Calculated properties

crystal  space group  system  theory  remark  result
tetragonal (P42/nmc) Hf0.5Zr0.5O2 with Y on 6.25% of the cation sites and Ta on 6.25% of the cation sites  -  clamped to the polar phase's (001) plane at -2% biaxial strain, in its own lowest orientation, one quasi-random Hf14Zr14Y2Ta2O64 cell  LDA  not checked against measurements  calculated electronic band gap (counting any defect levels) 3.72 eV
gaseous VS  -  name: vanadium monosulfide  ωB97M-V without VV10//ωB97X-D3(BJ)  -  magnitude of the dipole moment 6.42 D
Li–Cd pair (neutral atoms, isolated)  -  b = 0 trajectory on the lowest electronic state found, as a function of relative translational energy  scalar-relativistic MP2  not checked against measurements  apsis of the collision at 1 eV 2.058 Å; apsis of the collision at 3 eV 1.714 Å; apsis of the collision at 10 eV 1.319 Å; apsis of the collision at 30 eV 1.017 Å; apsis of the collision at 100 eV 0.741 Å; apsis of the collision at 300 eV 0.513 Å
baddeleyite-type HfO₂  -  C_O–F_O center, charge +2, spin 1/2, on the O site with 3 Hf at a mean 2.08 Å and the O site with 3 Hf at a mean 2.08 Å, about C1 symmetry, nucleus: F with 3 Hf at 2.15 to 2.25 Å, part of the defect, 2.74 Å from the atom with the most spin  DD-PBE0 on HSE06 geometries  -  ¹⁹F isotropic hfc constant 68.7 MHz; anisotropic ¹⁹F hyperfine constant b (A∥ = a + 2b) 17.0 MHz; site spin magnetisation (Voronoi-cell integration) 0.014 electrons
P42/mnm phase of SnO₂ containing 1.7×10²¹ bismuth atoms per cm³ in place of 6.25% of its tin atoms  -  neutral dopants in a periodic supercell, undoped r2SCAN lattice parameters, without SOC  TASK on r2SCAN geometries  not checked against measurements; its carriers are neither clearly free nor bound  calculated mean energy of the minority-spin in-gap impurity band above the valence band maximum 2.20 eV; calculated lower edge of the spin-down (minority) in-gap impurity band relative to EV 1.66 eV; calculated energy above Ev of the top of the minority-spin impurity band in the band gap 2.35 eV; in-gap impurity band (IB) occupancy for minority spin 2 %; Bi character of the minority-spin in-gap impurity band 32 %; contribution from the neighbours of Bi to the impurity band in the band gap (minority spin) 48 %
Al(CH₃) adsorbed on Cu(111)  -  A = 0.9 nm²  r2SCAN+rVV10//rev-vdW-DF2  not checked against measurements  ΔEf per adsorbate at 1.1 nm^-2 vs. Al(s), CH₄(g), H₂(g), mean -0.14 eV; ΔEf per adsorbate at 4.4 nm^-2 vs. Al(s), CH₄(g), H₂(g), mean -0.22 eV; ΔEf per adsorbate at 6.7 nm^-2 vs. Al(s), CH₄(g), H₂(g), mean -0.25 eV; ΔEf per adsorbate at 7.8 nm^-2 vs. Al(s), CH₄(g), H₂(g), mean -0.22 eV; ΔEf per adsorbate at 8.9 nm^-2 vs. Al(s), CH₄(g), H₂(g), mean -0.07 eV; ΔEf per adsorbate at 10.0 nm^-2 vs. Al(s), CH₄(g), H₂(g), mean -0.01 eV
Zr-substituted perovskite CaTiO₃ (5 Zr on Ti sites per 8 formula units)  -  one special quasirandom structure, stress-free  r2SCAN+rVV10  not checked against measurements  energy of formation from the perovskites, 0.375 CaTiO₃ + 0.625 CaZrO₃ 72.4 meV per formula unit
H/Si(111) (1 ML, one H on each top Si)  -  surface Si atom (bonded to 3 Si, and to Hf of the adsorbate; 0.2 Å above the adsorbate-free surface's top heavy atom) beside the adsorbed product of the step Si-H* + Hf(NEtMe)4 → Si-Hf(NEtMe)3* + HNEtMe, at a coverage of 0.87/nm²  r2SCAN+rVV10  the product may have lower forms  length of the Si–Si bond 2.37 Å; d(Si–Hf_ads) 2.83 Å
the aqueous cleavage of the Si-O bond of SiH(OH)2-OSiH3 (a cluster model of hydrogen silsesquioxane) by HF2⁻  -  3 further explicit waters, etchant at 1 mol/L, associative path  LC-ωPBE-D3(BJ)/SMD//B3LYP-D4  this method missed its lab check; the change with temperature is unreliable  log₁₀(k_TST/s⁻¹) per bond (80 °C, [etchant] = 1 M) 4.6
Ru(0001) (clean surface)  -  reaction RuO4 → RuO3* + O*, supercell area of 1.01 nm²  RPBE//r2SCAN+rVV10  r2SCAN+rVV10 missed its lab check on barriers; a higher saddle may lie on the way; other bonds change too; the path was followed in a higher electronic state  transition-state energy referenced to the reactants at infinite separation -2.78 eV; largest barrier from any local minimum along the path -0.01 eV
h-BN  -  Ga_B center, each chemical potential set to the energy per atom of the pure element  rev-vdW-DF2 with HSE06 band edges  not converged with the cell's size; not checked against measurements  E_form (EF at midgap) 4.54 eV; thermodynamically stable charge state at EF = E_VBM + Eg/2 0.00 e
amorphous Si₃N₄ with 4.3×10¹⁴ cm⁻² NH₂ and 4.3×10¹⁴ cm⁻² NH  -  reaction N-H* + MoCl5 → N-MoCl4* + HCl at a full inhibitor layer of pinacolborane (bound by HBpin + H* → BC6H12O2* + H2; 1.7 per nm²), cell footprint 1.16 nm², gas pressure set to 10 Pa  transition-state theory on optB88-vdW//r2SCAN+rVV10  not checked against measurements; its edge-sharing tetrahedra may be unusually reactive; one patch of a glass that a learned potential made; other bonds change too; the slab has a lower form; with estimated vibrations  lg(r_net / s⁻¹) per site, competing pathways excluded, T = 250 °C 0.1; lg(r_net / s⁻¹) per site, competing pathways excluded, T = 400 °C -0.2; lg(r_net / s⁻¹) per site, competing pathways excluded, T = 550 °C -0.4
clean a-InGaZnO₄ slab  -  C atom (bonded to 2 O and C) of intact adsorbed acetic acid, at a coverage of 0.86/nm²  r2SCAN+rVV10  one small patch, and a learned potential made the glass; at best metastable, as a reacted form is lower  minimum C–O bond length 1.26 Å; maximum C–O bond length 1.28 Å; length of the C–C bond 1.50 Å; height above the topmost non-hydrogen atom of the adsorbate-free surface 0.9 Å
initially bare Ag(111), after adsorbing 20.8 Cl per nm²  -  0.86 nm² cell  r2SCAN+rVV10  a rebuilt layer, which a real surface needn't reach; from a provisional projection  mean ICOHP before the modification step for the back bonds to silver that remain intact, at a lifted surface silver atom bonded to 3 of the added chlorine atoms -0.64 eV; mean ICOHP of unbroken backbonds to Ag after surface modification (lifted surface Ag bound to 3 of the added Cl atoms) -0.60 eV
ligand-exchange pathway from MoCl₄ + SiH(CH₃)₃ to MoHCl₃ + SiCl(CH₃)₃ in the gas phase  -  -  ωB97M-V//ωB97X-D3(BJ)  -  Eckart tunneling correction factor for the highest transition state at 100 °C 1; Eckart tunneling correction factor for the highest transition state at 200 °C 1; Eckart tunneling correction factor for the highest transition state at 300 °C 1; Eckart tunneling correction factor for the highest transition state at 400 °C 1
gas-phase silylation reaction HfCl₄ + SiHCl₃ → Hf(SiCl₃)Cl₃ + HCl  -  -  PW6B95-D3(BJ)//ωB97X-D3(BJ)  not checked against measurements; the saddle lies below the separated products  H(TS) − H(separated reactants) at 298 K on the singlet (S = 0) surface 183.4 kJ mol⁻¹
Ga₂O₃ with an amorphous structure  -  H atom (neighbours Ga at 1.75 Å (which has 4 O); nearest O at 2.03 and 2.21 Å) at interstitial H (charge 0; as H on metal; nearest metals Ga at 1.8 Å, Ga at 2.2 Å, Ga at 2.6 Å, Ga at 2.8 Å and Ga at 3.4 Å)  HSE06 on r2SCAN geometries  a learned potential made the glass; this form is never the stable one in HSE06  isotropic hyperfine coupling a_iso(¹H) 929 MHz; weakest principal hyperfine coupling to the hydrogen-1 nucleus 921 MHz; second-strongest principal hyperfine coupling to the hydrogen-1 nucleus 929 MHz; ¹H hyperfine coupling tensor principal component (largest in magnitude) 938 MHz
TiSi₂  Fddd  Pt_Ti center, cell axes in order of increasing length a, b, c  LAK + defect scattering theory  not checked against measurements  average residual resistivity per at.% over crystal directions, dilute limit 37.3 μΩ cm per at.%
aqueous cleavage of the Si-O bond of Si(OSi(OH)3)2F-OSi(OH)3 (a cluster model of SiO2) by acid hydrolysis with H3O⁺  -  3 additional explicit H₂O, etchant at 1 mol L⁻¹, alternative pathway (associative) rather than the lowest found  LC-ωPBE-D3(BJ)/SMD//B3LYP-D4  this method missed its lab check; probably too high, as the hydronium must stay beside the bond  Gibbs free energy barrier at 25 °C (largest rise from the reactants or any preceding minimum) 93.1 kJ mol⁻¹
a free-standing (001) film of 6 cation layers cut from antipolar orthorhombic (Pbca) ZrO2  -  indexed on a 10.1 × 5.3 × 5.1 Å cell, at -3% biaxial strain, bare  r2SCAN+rVV10  not checked against measurements  mean cation–O bond length for 2-coordinate O at the surface 2.01 Å; mean QTAIM charge of surface O with 2 nearest-neighbour cations -1.28 e; mean cation–O bond length for 3-coordinate O at the surface 2.13 Å; mean QTAIM charge of surface O with 3 nearest-neighbour cations -1.31 e; mean cation–O bond length for 4-coordinate O at the surface 2.20 Å; mean QTAIM charge of surface O with 4 nearest-neighbour cations -1.35 e
gas-phase EI fragmentation CF₃Cl + e⁻ → [CF₃]⁺ + Cl + 2e⁻  -  -  ωB97M-V//ωB97X-D3(BJ)  -  thermochemical onset at 0 K 12.68 eV
the gas-phase dissociation TiF4(NCMe) → TiF3(NCMe) + F  -  NCMe: acetonitrile  PBE0-D3(BJ)//ωB97X-D3(BJ)  not checked against measurements  bond dissociation energy D_0 5.23 eV
thermal Rh ALD on Rh(111) with [Rh(hfac)(CO)₂] as precursor and (CH₃)₂NNH₂ as co-reactant  -  doses: 10 Pa for 2 s then 100 Pa for 10 s, with 5 s purges, hfac: hexafluoroacetylacetonate  a mean-field microkinetic model on RPBE//rev-vdW-DF2 (worse than guessing on published processes)  this model missed its lab check; the model has no sink for the precursor's carbon, so any that stays limits growth; no sign that the precursor is stable  ALD window upper limit (scan range 50–400 °C) 400 °C
bare Pt(111) slab  -  C atom (in C2H6N; bonded to 3 H and N; one of 2 alike) of the adsorbed product of the step SiMe3(NMe2) → SiMe3* + NMe2*, at a coverage of 0.94/nm²  r2SCAN ΔSCF on r2SCAN+rVV10 geometries  not checked against measurements; the program warned about the relaxation's electronic state; the product may have lower forms  C 1s core-electron binding energy shift (ΔCEBE) from C with 3 H and one N as bonded neighbours in an isolated DMATMS molecule, adsorbate-free work function added -0.61 eV; C 1s BE shift (initial-state only, adsorbate-free surface WF added, vs. C bound to 3 H and N in TMSDMA gas) 1.98 eV; final-state contribution to the C 1s core-level shift relative to C bonded to 3 H and N in gas-phase SiMe3(NMe2) (work function of the adsorbate-free surface added) -2.59 eV